First-principles data

crystal	space group	case	theory	V/N [Å³/atom]
Cr3FeCo4	I4/mmm	(001) plane strained biaxially by -1.5%	PET-OMat-S (machine-learned potential)	10.7